DFT results

r2SCAN+rVV10 predicts that monoclinic Ba$_2$ScNpSe$_6$ in P2$_1$/c has a formation energy per atom of -1.92 eV per atom. r2SCAN+U predicts that Ag2MgFeF7 in Imma has a formation energy per atom of -2.45 eV per atom. r2SCAN+rVV10 gives trigonal Cs$_4$Ag$_6$S$_5$ in P31m a formation energy per atom of -0.67 eV per atom. r²SCAN predicts that orthorhombic Pd$_6$PtGe in Cmmm has a formation energy per atom of -0.19 eV per atom. r2SCAN+rVV10 gives trigonal LiInZrBr$_6$ in P-31c a formation energy per atom of -1.42 eV per atom. r²SCAN gives rhombohedral MgPdO$_3$ in R3c a formation energy per atom of -1.48 eV per atom. r²SCAN predicts that tetragonal MgPt$_9$Zn$_2$ in P4/mmm has a formation energy per atom of -0.45 eV per atom. r2SCAN+rVV10 predicts that monoclinic AgAuS in P2$_1$/m has a formation energy per atom of -0.05 eV per atom. r²SCAN predicts that orthorhombic TaSbO$_4$ in Cmc2$_1$ has a formation energy per atom of -2.37 eV per atom. r²SCAN predicts that Mg3VN3 in Cmcm has a formation energy per atom of -1.00 eV per atom. r²SCAN predicts that trigonal sodium hexafluoroplumbate (Na$_2$PbF$_6$) in P-31m has a formation energy per atom of -2.57 eV per atom. r2SCAN+rVV10 predicts that monoclinic Cs$_2$CeBr$_4$Cl$_2$ in C2/m has a formation energy per atom of -2.13 eV per atom. r²SCAN predicts that tetragonal La$_5$Mg$_4$Ag$_4$ in I4/m has a formation energy per atom of -0.20 eV per atom. r²SCAN predicts that orthorhombic AgCrHfSe$_4$ in Imma has a formation energy per atom of -0.99 eV per atom. r²SCAN gives monoclinic CaY$_2$Ni$_4$Al$_2$ in C2/m a formation energy per atom of -0.47 eV per atom. r²SCAN predicts that rhombohedral Zn$_2$Ti$_3$O$_8$ in R-3m has a formation energy per atom of -2.73 eV per atom. r2SCAN+rVV10 gives monoclinic K$_2$Tl$_2$CdCl$_6$ in C2/m a formation energy per atom of -1.64 eV per atom. r²SCAN gives orthorhombic MgRhSi$_2$ in Cmcm a formation energy per atom of -0.52 eV per atom. r2SCAN+rVV10 gives monoclinic CsLuGeSe$_3$ in P2$_1$/m a formation energy per atom of -1.41 eV per atom. r²SCAN predicts that trigonal NaLi$_2$CoH$_6$ in P-3m1 has a formation energy per atom of -0.33 eV per atom. r²SCAN predicts that tetragonal Ti$_3$Cu$_4$Zn in P4/mmm has a formation energy per atom of -0.10 eV per atom. r2SCAN+U predicts that triclinic Tl$_2$ZnNp$_3$O$_{12}$ in P-1 has a formation energy per atom of -2.22 eV per atom. r²SCAN gives hexagonal Mn$_4$CoZnN$_2$ in P-6m2 a formation energy per atom of -0.31 eV per atom. r²SCAN predicts that cubic Nb$_6$RuAu in Pm-3 has a formation energy per atom of -0.20 eV per atom. r2SCAN+rVV10 gives orthorhombic La$_7$PS$_5$ in Cmcm a formation energy per atom of -2.14 eV per atom. r²SCAN gives hexagonal Y$_5$Sn$_3$C in P6$_3$/mcm a formation energy per atom of -0.82 eV per atom. r2SCAN+rVV10 predicts that tetragonal La$_2$SbSe in P4/mmm has a formation energy per atom of -1.89 eV per atom. r2SCAN+U predicts that monoclinic Mn$_6$O$_5$F$_7$ in C2 has a formation energy per atom of -2.45 eV per atom. r²SCAN predicts that monoclinic magnesium orthoarsenate (Mg$_3$(AsO$_4$)$_2$) in P2$_1$/c has a formation energy per atom of -2.23 eV per atom. Experiment gives Mg3(AsO4)2 (phase not stated) a formation enthalpy of -712.6 kcal/mol (single crystal). r²SCAN gives hexagonal Ba$_9$In$_3$N$_2$ in P6$_3$/mmc a formation energy per atom of -0.54 eV per atom. r²SCAN predicts that MgInSn in I4mm has a formation energy per atom of -0.01 eV per atom. r2SCAN+rVV10 predicts that monoclinic C$_{11}$H$_{12}$O$_4$ in Cc has a formation energy per atom of -0.29 eV per atom.